Calculated properties

Formula  Space group  System  Method  Bader charge of the K atom in charge state +1 [e]
monoclinic ZrO2  P21/c  interstitial K  r²SCAN  0.70